Simulation summary

Crystal & System & Theory & Remark & Result \\
\hline
clean Si(001)-2×1 & reaction SbH3(g) → SbH2* + H* (dissociative adsorption) at neighbouring atoms of two dimers in one row (bare Si and bare Si), 2.36 nm² cell & transition-state theory on RPBE//r2SCAN+rVV10 & r2SCAN+rVV10 missed its lab check on barriers; a state with two lone dangling bonds may have a lower, spin-polarized form & log10 of the rate of crossing the barrier in s⁻¹ (from the gas at 1 Torr, per free site, 800 °C) 2.1; log10 of the rate of crossing the barrier in s⁻¹ (from the gas at 1 Torr, per free site, 1000 °C) 2.2 \\
clean Ru(0001) & reaction HfCp(NMe2)3 → C11H22HfN3* + H* (by C-H scission; HfCp(NMe2)3 = (cyclopentadienyl)tris(dimethylamido)hafnium) at a full inhibitor layer of iodoethane (bound by EtI → C2H4* + I* + ½ H2; 2.5 per nm²), cell footprint 1.57 nm², gas pressure set to 10 Pa & transition-state theory on rev-vdW-DF2//r2SCAN+rVV10 & not checked against measurements; a product has no bond to the surface, and might desorb; an unconfirmed saddle; with estimated vibrations & log10 of the reverse rate constant in s⁻¹ (250 °C) 11.1 \\
amorphous In-Ga-Zn oxide (In:Ga:Zn = 5:1:3) & Zn atom (bonded to 4 O; 2.31 Å from the defect) at an O vacancy holding two H (charge +2; as one H on metal and a hydroxyl; the missing O was bonded to 2 In and 1 Zn; nearest metals In at 2.0 Å, In at 2.1 Å, Zn at 2.3 Å, In at 3.2 Å and Zn at 3.3 Å) & LAK on r2SCAN geometries & such values missed their lab check; a learned potential made the glass & quadrupole coupling C_Q of ⁶⁷Zn 20.9 MHz \\
amorphous InGaZnO4 generated with a cooling rate of 3 K/ps & In atom (bonded to 5 O; to 6 O without the defect; 2.15 Å from the defect) at an O vacancy (charge 0; the missing O was bonded to 1 In, 1 Ga and 2 Zn; nearest metals Ga at 1.5 Å, Zn at 1.5 Å, In at 2.2 Å, Zn at 2.5 Å and Zn at 3.6 Å) & LAK on r2SCAN geometries & such values missed their lab check, which had only other elements; a learned potential made the glass & quadrupole coupling C_Q of ¹¹⁵In 121 MHz \\